## 2-atom Co nanocluster on the Si(100)-(2×1) surface whose dimer atoms are each terminated by one Cl, putative global minimum, including any reaction with the surface
r2SCAN+rVV10 results
remark: this method missed its lab check; an atom lies within the surface; the lowest form lies wholly beneath the top layer; it reacts with the surface, and a lower structure may well be missing
Eb/n relative to isolated adatoms (positive = attractive): 0.30 eV
Eb = (E_slab + n E_atom − E_cluster/slab)/n: 3.78 eV